When a neutral missing Te atom (v_Te) (site 2 of 5) in monoclinic Sb4SeTe5 in #8 (relative to the pure elements, supercell of 30 atoms) is calculated with PET-OMAD-S+D3(BJ) (machine-learned potential), the defect formation energy is 1.4 eV. We ran HSE on a neutral N vacancy in Ca2NCl in P63/mmc (32-atom cell) and found that its calculated widest gap near the Fermi level is 1.872 eV and its calculated gap between filled and empty levels is 0.000 eV. When the (11-20) surface of Zr2N2S in P-3m1 (3.6 Å film) is calculated with r²SCAN, the electron affinity is 3.7 eV. We ran HSE on a neutral O self-interstitial (O_i) in orthorhombic GeOSr3 in #74 (relative to the pure elements, supercell of 30 atoms) (remark: doubtful: it includes the strain energy of another functional's geometry) and found that its defect formation energy is -3.6 eV. When the hexagonal HfTe(11-20) surface in #187 (5.5 Å thin film) is calculated with TM, the calculated band gap is 0.0 eV. When a Cd atom occupying a Pd lattice site (Cd_Pd) in cubic BaCa3Pd in #221 (on 1 of 8 sublattice sites) is calculated with r²SCAN-L (remark: doubtful: it includes the strain energy of another functional's geometry), the substitution energy is 1.2 eV. When a Bi atom occupying a Si lattice site (Bi_Si) (next to 1 Mo, 5 Si, 2 V and 2 W) in monoclinic MoSi8V2W in #10 (on 1 of 16 sublattice sites) is calculated with AM05, the density of states within about 0.4 eV of the Fermi level is 0.307 states/eV per atom. We ran HSE on a neutral La vacancy (site 1 of 2) in La3FeAl2O9 in P-3m1 (45-atom cell) (remark: doubtful) and found that its calculated widest gap near the Fermi level is 2.570 eV.